{"compound": "one N atom replacing one O atom in amorphous In-Ga-Zn oxide (In:Ga:Zn atomic ratio 2:3:1)", "system": "first coordination shell of the O site before defect formation: Ga 1.86 Å, Zn 2.05 Å, In 2.10 Å, In 2.30 Å", "method": "HSE06 (relaxed in HSE06)", "remark": "a learned potential made the glass; not checked against measurements, and a related check on crystals missed; the RPA puts such levels lower in energy; one site in one model", "E_CBM - E(1−/1+) [eV]": 0.82}
{"compound": "the reaction Ta(HBr)(NH2)Br* → Ta(NH2)Br* + HBr* on N-terminated ε-TaN(10-11)", "method": "harmonic transition-state theory on RPBE//rev-vdW-DF2", "log10 k_fwd (s⁻¹) at 200 °C": 12.8, "log10 k_fwd (s⁻¹) at 300 °C": 12.7, "log10 k_fwd (s⁻¹) at 400 °C": 12.7, "log10 of the reverse rate constant in s⁻¹ at 300 °C, per site at unit coverages": 8.9}
{"compound": "Si₄O₅N₂/Si(001)", "system": "Si dangling bond (backed by three Si, a centre of the Pb family) near the interface, 0.9 Å into the Si from interface 1, total charge -1, reaction: Si-H + H in a bond of the channel → bare Si + H2", "method": "r²SCAN + harmonic transition-state theory", "remark": "one path at one site in one model; the bonds that change differ from those named; only H's modes are counted; no tunnelling; the same calculation in HSE06 missed its lab check", "H/D KIE for the forward step at 125 °C": 2.5, "H/D KIE for the forward step at 400 °C": 1.9, "reverse H/D kinetic isotope effect at 125 °C": 3.3, "reverse H/D kinetic isotope effect at 400 °C": 2.4}
{"compound": "diamond cubic Si", "system": "(Hᵢ + Feᵢ) complex, charge +1, spin 1, about Cs symmetry, nucleus: H with 2 Si at 1.64 to 1.72 Å, part of the defect, 3.09 Å from the atom with the most spin", "method": "HSE06", "¹H isotropic hyperfine coupling constant [MHz]": -84.7, "¹H dipolar hyperfine coupling T (A∥ = a_iso + 2T) [MHz]": 3.07, "Voronoi spin population of the atom [electrons]": -0.085, "integrated s spin density inside the atomic PAW sphere [electrons]": -0.043}
{"compound": "a free-standing (100) film of 4 cation layers cut from antipolar orthorhombic (Pbca) ZrO2", "system": "indexed on a 10.1 × 5.3 × 5.1 Å cell, bare", "method": "r²SCAN+rVV10", "remark": "not checked against measurements", "interlayer separation Δz between cation planes 1 and 2 (plane 1 at the surface, two-face average) [Å]": 2.270, "interlayer separation Δz between cation planes 2 and 3 (plane 1 at the surface, two-face average) [Å]": 2.721}
{"compound": "clean W(110)", "system": "reaction [C2H5O]* + MoOCl4 → Cl* + [C2H5O]MoOCl3 at a full inhibitor layer of ethanol (bound by EtOH → C2H5O* + ½ H2; 6.7 per nm²), A = 1.48 nm², P = 10 Pa", "method": "transition-state theory on r²SCAN+rVV10", "remark": "not checked against measurements; a lower path may exist; each molecule is taken to wait as the bound ion; with estimated vibrations", "lg of the reactive collision probability at the surface at 400 °C": 0.0}
{"compound": "MnP-type RhAs", "system": "at the r2SCAN equilibrium geometry, lattice constants ordered b < a < c", "method": "r²SCAN+SOC", "ballistic conductance per unit area across the (001) plane [×10¹⁵ S/m²]": 0.414, "ballistic conductance per unit area across the (100) plane [×10¹⁵ S/m²]": 0.277, "ballistic conductance per unit area across the (010) plane [×10¹⁵ S/m²]": 0.342, "ballistic conductance per unit area across the (110) plane [×10¹⁵ S/m²]": 0.332, "ballistic conductance per unit area across the (101) plane [×10¹⁵ S/m²]": 0.351, "ballistic conductance per unit area across the (011) plane [×10¹⁵ S/m²]": 0.372}
{"compound": "the gas-phase reaction TiI2 → TiI + I", "method": "PBE0-D3(BJ)", "Ti-I bond length to the leaving ligand in the reactant [Å]": 2.597, "summed Wiberg-Mayer bond order to the departing ligand": 0.87, "compliance-based force constant of the bond that breaks [N/m]": 146, "q_Bader(leaving ligand) in the reactant [e]": -0.64, "D_e to unrelaxed fragments [kJ mol⁻¹]": 372}
{"compound": "gas-phase reaction SeH(iPr) → SeH + iPr", "method": "a collision-limit estimate on ωB97M(2)//PBE0-D3(BJ)", "remark": "not checked against measurements", "log10(k∞,max/s⁻¹) at 200 °C": -10.9, "log10(k∞,max/s⁻¹) at 300 °C": -5.9, "log10(k∞,max/s⁻¹) at 400 °C": -2.4}
{"compound": "NH adsorbed on bare CoSi2(111), ending in a Si-Co-Si trilayer", "system": "coverage 0.91 per nm², intact", "method": "vdW-DF2", "remark": "not checked against measurements; a bond of the surface opens", "adsorption energy, defined as E(adsorbate/surface) − E(surface) − E(free adsorbate) [eV]": -3.63}
{"compound": "AlH(N(CH₃)₂)* dissociation to Al(N(CH₃)₂)* and H* on the Mo(110) surface", "method": "optB88-vdW//rev-vdW-DF2", "remark": "the same calculation in rev-vdW-DF2 missed its lab check; a bond is so stretched that an adsorbate may be little more than its pieces", "forward barrier E_a,fwd, referenced to the adsorbed reactant [eV]": 0.02}
{"compound": "bulk Ge (Fd-3m) containing Bi_Ge defects at a site fraction of 1.85% (8.1×10²⁰ cm⁻³)", "system": "neutral dopants arranged periodically, fixed undoped r2SCAN cell, without spin-orbit interaction, E_c evaluated at L", "method": "HSE06 on r²SCAN geometries", "remark": "this method missed its lab check; the band edge that is followed isn't the host's outermost in this method", "calculated ΔE_g on doping (host-like band edges) [eV]": -0.073}
{"compound": "gaseous WOCl4(OH2)", "system": "name: aquatetrachlorooxotungsten", "method": "ωB97M-V without VV10//ωB97X-D3(BJ)", "electric dipole moment [D]": 3.59}
{"compound": "NbBr₅* + SiH₃* -> NbBr₄* + SiH₃Br* on Si-terminated NbSi₂ (101̄2)", "method": "rev-vdW-DF2", "remark": "the surface itself rearranges; the barrier may be too low, as DFT didn't follow the whole path", "Nb-Br bond length in the transition state (breaking bond) [Å]": 3.37, "d_TS(Br-Si), forming bond [Å]": 2.74, "ν_imag of the transition state (magnitude, slab frozen) [1/cm]": 30, "net atomic Bader charges summed over the adsorbate in the transition state [e]": -1.23, "zero-point energy correction to the forward activation energy [eV]": -0.02}
{"compound": "Mo atom dissolved interstitially in amorphous Ta₂O₅", "system": "E_F at midgap", "method": "r²SCAN+rVV10 on r²SCAN geometries", "remark": "not checked against measurements; a learned potential made the glass", "most stable charge state [e]": 5}
{"compound": "gaseous BHF⁻", "system": "anion of: fluorohydridoboron", "method": "ωB97M-V//ωB97X-D3(BJ)", "ground-state spin multiplicity (2S + 1)": 1}
{"compound": "Mg-Nb co-doped h-BN-like GaN (16.7% Mg, 8.33% Nb of cation sites), constrained to be planar", "system": "zero stress, one Ga₃₆Mg₈Nb₄N₄₈ special quasirandom structure (SQS)", "method": "r²SCAN+rVV10", "remark": "not checked against measurements", "energy referenced to the wurtzite polymorph [meV per formula unit]": 315.7}
{"compound": "amorphous InGaZnO4", "system": "O atom (bonded to 2 In, 1 Ga and 1 Zn at 1.93 to 2.20 Å), defect-free, quenched sample 7", "method": "HSE06 on r²SCAN geometries", "remark": "such values missed their lab check; a learned potential made the glass", "electric quadrupole coupling constant C_Q of the O-17 nucleus [MHz]": 2.83}
{"compound": "pair of neutral P and Ca atoms in vacuum", "system": "pair potential normalized to the Coulomb repulsion of the bare nuclei, lowest electronic state obtained", "method": "scalar-relativistic r²SCAN", "remark": "not checked against measurements", "screening function Φ(R = 1.6 Å)": 0.00222, "screening function Φ(R = 1.8 Å)": 0.000726, "screening function Φ(R = 2 Å)": -0.000165, "screening function Φ(R = 2.2 Å)": -0.000614}
{"compound": "the gas-phase dissociative ionization e⁻ + GeMe(OH)3 → Ge(OH)3 + CH3⁺ + 2 e⁻", "method": "CCSD(T)//ωB97X-D3(BJ)", "remark": "not checked against measurements", "0 K thermochemical limit for the reaction [eV]": 13.37}
{"compound": "Al₃Sc", "system": "open [112̄] step on the (111) surface, L12 structure, unreconstructed, one layer high, from the vicinal (243) surface with terraces 8.6 Å wide, lowest-energy edge termination in PBEsol at midway chemical potentials, whose least coordinated atom is Sc with 6 neighbours, with 0.33 more Sc atoms per period than the crystal and its terraces would have", "method": "RPBE on rescaled PBEsol geometries", "remark": "the same calculation in r2SCAN+rVV10 missed its lab check", "formation energy per step period at the center of the chemical potential range bounded by the pure elements [meV]": 1135, "step formation energy β per unit length (chemical potentials halfway between the elemental limits) [meV/Å]": 112.0, "step energy per repeat unit under Al-rich conditions (Δμ_Al = 0 relative to elemental Al) [meV]": 1425, "step energy per repeat unit under Sc-rich conditions (Δμ_Sc = 0 relative to elemental Sc) [meV]": 846}
{"compound": "interstitial H in a stack of orthorhombic Hf0.5Zr0.5O2 between TiN(111) electrodes with 5.6 more O per nm²", "system": "5.6 Å from the electrode's outer plane at interface 1, in the orthorhombic Hf0.5Zr0.5O2, 6.3×10¹³ per cm²", "method": "LAK", "remark": "one site in one model; the oxide holds a little charge at the Fermi level", "stable charge state for E_F at the electrode Fermi level [e]": -1}
{"compound": "model structure 2 for the SiO₂-on-Si(001) system", "system": "O vacancy with added H (charge -1; 1.1 Å into the Si from the interface; nearest its centre are H at 1.5 Å, Si at 1.6 Å and Si at 1.7 Å) in a stack", "method": "PBEsol on HSE06 geometries", "remark": "atoms' shifts narrowly missed their lab check; one small model of the interface; the passivant doesn't stay bonded at the defect", "defect-induced initial-state Si 2p CLS of a single atom at 3.0 Å from the centre of the defect [eV]": -0.52, "defect-induced O 1s BE shift without final-state effects (mean of 2 atoms 3.2 Å from the defect center) [eV]": -0.27, "defect-induced initial-state Si 2p CLS of a single atom at 3.3 Å from the centre of the defect [eV]": -0.15, "defect-induced initial-state Si 2p CLS of a single atom at 3.5 Å from the centre of the defect [eV]": -0.29, "defect-induced initial-state Si 2p CLS of a single atom at 4.0 Å from the centre of the defect [eV]": -0.35, "defect-induced initial-state Si 2p CLS of a single atom at 4.2 Å from the centre of the defect [eV]": -0.12}
{"compound": "lone Bi atom on a substrate-free h-BN monolayer having a single vacancy at an B site", "method": "HSE06+rVV10 on r²SCAN+rVV10 geometries", "remark": "not checked against measurements; the saddle is unconfirmed; assumes that the spin changes freely", "out-of-plane migration barrier through the layer from the landing site [eV]": 7.06}
{"compound": "α-cristobalite SiO2(101) with 4.9 single silanols per nm²", "system": "band of the torsion of OH bonded to Si (the lower in wavenumber of 2 such; one mode per cell) at the reacting site after the step O-H* + SiPh(OMe)3 → O-SiPh(OMe)2* + MeOH, 1.6 nm² cell", "method": "r²SCAN+rVV10", "remark": "not checked against measurements; the product may have lower forms; less sure, as it couples to atoms that were held", "absolute IR intensity A per cell (E-field perpendicular to the surface) [km/mol]": 38}
{"compound": "bare Ru(0001)", "system": "C atom (in C2H6N; bonded to 3 H and N; one of 2 alike) of the adsorbed product of the step SiMe3* → SiMe2* + Me* (earlier: SiMe3(NMe2) dissociates at its bond to NMe2), coverage 0.99 per nm²", "method": "RPBE ΔSCF on r²SCAN+rVV10 geometries", "remark": "its lab check passed, but had no case like this; the product may have lower forms", "C 1s core-electron binding energy (CEBE) from E_F on a scale anchored to one measured line [eV]": 285.22}
{"compound": "Ir(CH3C(O)CHC(CH2)O)(acac) adsorbed on Al/Ir-terminated IrAl(110)", "system": "acac: acetylacetonate", "method": "RPBE//rev-vdW-DF2", "remark": "the same calculation in rev-vdW-DF2 missed its lab check", "formation energy referenced to solid Ir and gas-phase CH₄, H₂O and H₂ [eV]": 13.90}
{"compound": "the gas-phase reaction TiBr3 → TiBr2 + Br", "method": "a collision-limit estimate on ωB97M(2)//PBE0-D3(BJ)", "remark": "not checked against measurements", "log10(k∞,max/s⁻¹) at 200 °C": -23.7, "log10(k∞,max/s⁻¹) at 300 °C": -16.7, "log10(k∞,max/s⁻¹) at 400 °C": -11.7}
{"compound": "clean TiN(100)", "system": "reaction [C5HF6O2]* + MoO2Cl2 → Cl* + [C5HF6O2]MoO2Cl* at a full inhibitor layer of hexafluoroacetylacetone (enol) (bound by Hhfac → C5HO2F6* + ½ H2; 2.8 per nm²), A = 1.78 nm², P = 10 Pa", "method": "transition-state theory on r²SCAN+rVV10", "remark": "not checked against measurements; its electronic state is in doubt; other bonds change too; the product can fall back, so it assumes a further step that takes 1 s; with estimated vibrations", "log10 of net reaction events per site per second at 250 °C, disregarding competing reactions": -18.4, "log10 of net reaction events per site per second at 400 °C, disregarding competing reactions": -17.4, "log10 of net reaction events per site per second at 550 °C, disregarding competing reactions": -16.8}
{"compound": "the reaction Ir(CH2CHCH2)3* → Ir(CH2CHCH2)2(CH2CCH2)* + H* on Si-terminated IrSi(011) (axes b < a < c)", "method": "rev-vdW-DF2", "remark": "this method puts whole depositions too far uphill", "reaction energy with each species adsorbed separately [eV]": -1.23}
{"compound": "lithium-doped tetragonal ZrO₂ (space group P42/nmc) with Li on 6.25% of its cation sites and compensating vacancies on 4.69% of its O sites", "system": "zero stress, one Zr₃₀Li₂O₆₁ special quasirandom structure (SQS)", "method": "LDA", "remark": "the same calculation in r2SCAN+rVV10 missed its lab check; the tetragonal cell is distorted, and is tetragonal only on average; linear only in small fields", "direction-averaged clamped-strain static permittivity": 29.9, "minimum principal static dielectric constant (clamped, constant strain)": 26.0, "intermediate principal static κ at fixed strain": 28.0, "largest principal static ε_r at constant strain": 35.6}
{"compound": "a-InGaZnO (In:Ga:Zn = 3:1:1)", "system": "O atom (neighbours Ga at 1.86 Å (which has 4 O), In at 2.14 Å (6 O), In at 2.19 Å (6 O), In at 2.39 Å (4 O); 3.27 Å from the defect) at an O vacancy holding one H (charge -1; as H on metal; the missing O was bonded to 2 In and 2 Zn; nearest metals Zn at 2.0 Å, In at 2.3 Å, In at 2.4 Å, Ga at 2.5 Å and Zn at 2.6 Å)", "method": "HSE06 on r²SCAN geometries", "remark": "such values missed their lab check; a learned potential made the glass; it may ionize in a larger cell; metals trap two of the electrons, and in HSE06 such forms are almost never as stable as charge +1", "electric quadrupole coupling constant C_Q of the O-17 nucleus [MHz]": 2.96, "EFG asymmetry parameter η": 0.75}